First-principles data

When a three-Ga-backed N dangling-bond trap near Si3N4 on polar-face GaN (0.9 Å into the GaN from interface 2, the N face, (000-1), of GaN against Si3N4, total charge 0, reaction: N• + H2 → N-H + H) is calculated with RPBE (remark: one path at one site in one model; the released atom ends up bonded, not free; the start is hardly a minimum; not checked against measurements), the initial-state energy on the reaction path, measured from the bare neutral dangling bond and isolated H2 is 1.20 eV.